DFT results

| Formula | Case | Functional | Remark | Result |
|---|---|---|---|---|
| CH$_2$CH$_2$I adsorbed on (111)-oriented rhodium after prior adsorption of 1.9 C₅H₅ groups per nm² | 1.57 nm² surface supercell | optB88-vdW//rev-vdW-DF2 | the same calculation in rev-vdW-DF2 missed its lab check on clean surfaces; an adsorbed state may be short-lived | formation energy taking CH$_4$(g), HI(g) and H$_2$(g) as reference states 0.65 eV |
| SiF$_3$ on Si-precovered (14.8 nm⁻²), Si-terminated Mo$_3$Si(110) | 1.35 nm² surface supercell | optB88-vdW//rev-vdW-DF2 | the same calculation in rev-vdW-DF2 missed its lab check on clean surfaces; the surface itself rearranges; the layer has a lower arrangement that the search missed | formation energy taking HF(g), SiH$_4$(g) and H$_2$(g) as reference states -4.98 eV; adsorption energy difference from the bare surface (positive if weaker) -0.18 eV |
| SiH$_3$SiH$_2$ adsorbed on Ni-terminated δ-Ni$_2$Si(100) (axes b < a < c) precovered with 13.4 Si per nm² | 1.05 nm² surface supercell | r2SCAN+rVV10//rev-vdW-DF2 | the same calculation in rev-vdW-DF2 missed its lab check on clean surfaces; the surface itself rearranges | energy of formation from SiH$_4$(g) and H$_2$(g) -1.29 eV |
| CHCCHC adsorbed on Al/Ru-terminated RuAl(110) | - | r2SCAN+rVV10//rev-vdW-DF2 | the same calculation in rev-vdW-DF2 missed its lab check; the slab's lower magnetic state isn't used | energy of formation from CH$_4$(g) and H$_2$(g) 4.98 eV |
| CH$_2$C(CH$_2$)N on η2-CuAl(001) with mixed Al/Cu termination (cell axes ordered b < c < a) | - | RPBE//rev-vdW-DF2 | the same calculation in rev-vdW-DF2 missed its lab check | formation energy taking CH$_4$(g), NH$_3$(g) and H$_2$(g) as reference states 3.46 eV |
| an N vacancy near the interface of Al2SiO5 on GaN(0001) | 3.5 Å into the GaN from interface 2, the N face, (000-1), of GaN against Al2SiO5, at a site bonded to 4 Ga, Fermi level at the VBM of GaN, against N2 molecules | r2SCAN | one site in one model; not converged with the cell's size; an unsure charge correction; not checked against measurements | defect formation energy in charge state +3 -0.09 eV; defect formation energy in charge state +2 0.90 eV |
| CH2CHCH2 adsorbed on Si-terminated MnP-type RhSi(011) (axes b < a < c) precovered with 6.3 Cl per nm² | 1.58 nm² cell | r2SCAN+rVV10//rev-vdW-DF2 | the same calculation in rev-vdW-DF2 missed its lab check on clean surfaces | energy of formation from CH$_4$(g) and H$_2$(g) 3.09 eV; adsorption energy difference from the bare surface (positive if weaker) 0.71 eV |
| atomic H adsorbed on Ru/Si-terminated CsCl-type RuSi(110) precovered with 14.4 Si per nm² | 0.97 nm² cell | optB88-vdW//rev-vdW-DF2 | the same calculation in rev-vdW-DF2 missed its lab check on clean surfaces; the surface itself rearranges | energy of formation from H$_2$(g) -0.32 eV; adsorption energy difference from the bare surface (positive if weaker) -0.13 eV |
| CH$_3$CNCH$_3$ on the Ni/Si-terminated NiSi(010) surface (b < a < c setting) | - | r2SCAN+rVV10//rev-vdW-DF2 | the same calculation in rev-vdW-DF2 missed its lab check | formation energy taking CH$_4$(g), NH$_3$(g) and H$_2$(g) as reference states 1.87 eV |
| interstitial O in amorphous Ga-Zn oxide (Ga:Zn = 5:1) | at a site where it rests at charge 0 as a peroxide ion, with O bonded to Ga at 1.98 Å, Zn at 2.02 Å, and O bonded to Ga at 1.89 Å, Zn at 2.06 Å, Fermi level at the conduction band minimum, against ½O2 | HSE06 | a learned potential made the glass; not checked against measurements, and a related check on crystals missed; one site in one model | formation energy in charge state -2 -2.24 eV |
| AlH(CH$_3$)(ads) on (Al,Ir)-terminated IrAl(110) with PF$_3$(ads) already present at 2.9 nm⁻² | 1.02 nm² surface supercell | r2SCAN+rVV10//rev-vdW-DF2 | the same calculation in rev-vdW-DF2 missed its lab check on clean surfaces; a bond is so stretched that an adsorbate may be little more than its pieces | energy of formation from Al(s) and CH$_4$(g) -1.99 eV; adsorption energy difference from the bare surface (positive if weaker) 0.13 eV |
| interstitial O close to the a-Al$_2$O$_3$/($\bar{2}$01)-oriented β-Ga$_2$O$_3$ interface | 4.2 Å into the β-Ga2O3 from interface 1, bonded to 2 O at charge +2, bonded to 3 Ga at charge -2, Fermi level at the VBM of β-Ga2O3, against O2 molecules | HSE06 | one site in one model; not checked against measurements | defect formation energy in charge state +2 0.16 eV; defect formation energy in charge state 0 2.30 eV; defect formation energy in charge state -1 5.79 eV |
| B interstitial near the SiO$_2$/Si$_3$N$_4$ interface | 1.1 Å into the amorphous Si3N4 from interface 2, bonded to 1 N + 2 O at charge +3, bonded to 1 N + 1 O + 1 Si at charge -1, Fermi level at the VBM of amorphous Si3N4, against α-rhombohedral B | r2SCAN | one site in one model; includes a wider rearrangement of the stack; not checked against measurements | defect formation energy in charge state 0 2.94 eV |
| SiH$_2$I adsorbed on the Si-terminated TaSi$_2$(10$\bar{1}$2) surface pre-covered by 7.9 Br nm⁻² | 1.53 nm² surface supercell | optB88-vdW//rev-vdW-DF2 | the same calculation in rev-vdW-DF2 missed its lab check on clean surfaces; the surface itself rearranges; the layer rearranges into a higher form than its reference, and a lower one may exist; an adsorbed state may be short-lived; the layer has a lower arrangement that the search missed; may include a further rebuilding of the surface | formation energy taking SiH$_4$(g), HI(g) and H$_2$(g) as reference states -0.63 eV; adsorption energy difference from the bare surface (positive if weaker) 1.11 eV |
| substitutional fluorine impurity (F_O) in amorphous In-Ga-Zn-O of composition In:Ga:Zn = 1:3:2 | relative to half a molecule each of F$_2$ and O$_2$, electron chemical potential at the CBM, O site originally bonded to Ga at 1.85, 1.87 and 1.89 Å | HSE06 (relaxed in HSE06) | a learned potential made the glass; not checked against measurements; one site in one model | formation energy in charge state +1 0.71 eV |
| a Ge vacancy near the interface of HfO2 on Ge(001) | 0.5 Å into the Ge from interface 1, the upper (001) face of Ge against HfO2, at a site bonded to 2 Ge + 2 O, Fermi level at the VBM of Ge, against Ge | r2SCAN | one site in one model; includes a wider rearrangement of the stack; not checked against measurements | defect formation energy in charge state 0 0.13 eV; defect formation energy in charge state -1 0.33 eV |
| H* on Ir(211) precovered with 1.6 hfac/nm² | 1.82 nm² cell, hfac: hexafluoroacetylacetonate | r2SCAN+rVV10//rev-vdW-DF2 | the same calculation in rev-vdW-DF2 missed its lab check on clean surfaces | energy of formation from H$_2$(g) -0.87 eV |
| NiCl adsorbed on the Si-terminated NiSi$_2$(111) surface pre-covered by 15.6 Ni nm⁻² | 1.15 nm² surface supercell | RPBE//rev-vdW-DF2 | the same calculation in rev-vdW-DF2 missed its lab check on clean surfaces | formation energy referenced to solid Ni and gas-phase HCl and H$_2$ -0.68 eV; adsorption energy difference from the bare surface (positive if weaker) 0.47 eV |
| AlH(CH$_3$) on the Al/Sc-terminated (111) surface of Al$_3$Sc at an initial Cl coverage of 8.6 atoms nm⁻² | 1.16 nm² surface supercell | rev-vdW-DF2 | this method missed its lab check on clean surfaces; an adsorbed state may be short-lived | energy of formation from Al(s) and CH$_4$(g) -0.04 eV |
| interstitial hydrogen close to the interface between pseudomorphic Al$_{0.5}$Ga$_{0.5}$N and GaN(0001) | 5.3 Å into the GaN from interface 1, the Ga face, (0001), of GaN against Al0.5Ga0.5N, bonded to 1 N at charge +1, bonded to 3 Ga at charge -1, Fermi level at the VBM of GaN, against H2 molecules | HSE06 | one site in one model; not checked against measurements | defect formation energy in charge state -1 5.05 eV |
| O interstitial near the HfO$_2$–Si(001) interface | 0.7 Å into the Si from interface 1, the upper (001) face of Si against HfO2, bonded to 2 Hf + 1 Si at charge 0, bonded to 3 Hf at charge -2, Fermi level at the VBM of Si, against O2 molecules | r2SCAN | one site in one model; the defect moves or rebonds away from this site; not checked against measurements | defect formation energy in charge state 0 -4.16 eV |
| extra O atom at an interstitial site near the amorphous Al$_2$O$_3$/amorphous In$_3$GaZn$_2$O$_8$ interface | 3.4 Å into the amorphous In3GaZn2O8 from interface 2, bonded to 1 In + 1 O + 1 Zn at charge 0, bonded to 1 In + 2 Zn at charge -2, Fermi level at the VBM of amorphous In3GaZn2O8, against O2 molecules | HSE06 | one site in one model; not checked against measurements | defect formation energy in charge state 0 0.60 eV; defect formation energy in charge state -1 2.59 eV |
| Mo(CH2CHCHCH2)(CH2CHCCH2) adsorbed on Mo(110) precovered with 8.0 O per nm² | 1.12 nm² cell | RPBE//rev-vdW-DF2 | the same calculation in rev-vdW-DF2 missed its lab check on clean surfaces; the layer rearranges into a higher form than its reference, and a lower one may exist | formation energy referenced to solid Mo and gas-phase CH$_4$ and H$_2$ 10.83 eV |
| Si on C's site near the interface of nitrided SiO2 on the polar faces of 4H-SiC | 6.4 Å into the 4H-SiC from interface 1, the Si face, (0001), of 4H-SiC against nitrided SiO2, at a site bonded to 4 Si, Fermi level at the VBM of 4H-SiC, against Si and graphite | HISS | one site in one model; not checked against measurements | defect formation energy in charge state +2 3.88 eV; defect formation energy in charge state +1 3.88 eV; defect formation energy in charge state 0 4.45 eV |